Calculated properties

We ran r2SCAN+rVV10 on a Cl atom (bonded to B, and to Mo of the surface; one of 3 alike) of intact adsorbed BCl3 on bare Mo(110) slab (surface coverage 0.89 nm⁻²) (remark: at best metastable, as a reacted form is lower) and found that its bond length Cl-B is 1.88 Å, its bond length Cl-Mo (to the surface) is 2.55 Å and its height above the adsorbate-free surface's top heavy atom is 2.6 Å.